Calculated properties

Hf3C2Si [P6_3/mmc, no. 194]
functional: LDA
formation energy: -0.9 eV per atom

Ga3ZnPd2Ir4Fe2Ti4 [Fmm2, no. 42]
functional: MACE-MPA-0 (machine-learned potential)
formation energy: -0.6 eV per atom

Ru3FeP4 [C2, no. 5]
functional: GGA-PBEsol
formation energy: -0.4 eV per atom

Sc2SbTe [R3m, no. 160]
functional: MS0
remark: doubtful: it includes the strain energy of another functional's geometry
formation energy: -1.1 eV per atom

PtNbS2Se2 [Pm, no. 6]
functional: r2SCAN+D3(BJ)+SOC
remark: doubtful: it includes the strain energy of another functional's geometry
formation energy: -0.7 eV per atom

AlIr8 [I4/mmm, no. 139]
functional: LDA
remark: doubtful: it includes the strain energy of another functional's geometry
formation energy: -0.1 eV per atom

Cu4Ni3Co [Fmm2, no. 42]
functional: GGA-PBEsol
formation energy: 0.1 eV per atom

PtCs3O4 [I4/mmm, no. 139]
functional: MACE-MPA-0 (machine-learned potential)
formation energy: -1.2 eV per atom

Mn2WSi [Fm-3m, no. 225]
functional: r²SCAN
remark: doubtful: it includes the strain energy of another functional's geometry
formation energy: -0.1 eV per atom

Hf3Sc2N4 [P-3m1, no. 164]
functional: HSE
remark: doubtful: it includes the strain energy of another functional's geometry
formation energy: -1.8 eV per atom

Bi2AuSb [R-3m, no. 166]
functional: HSE
remark: doubtful: it includes the strain energy of another functional's geometry
formation energy: 0.0 eV per atom

Sc2S2BrI [Pmm2], sheet, 1 layer
functional: r2SCAN+rVV10
remark: doubtful: it includes the strain energy of another functional's geometry
formation energy: -2.1 eV per atom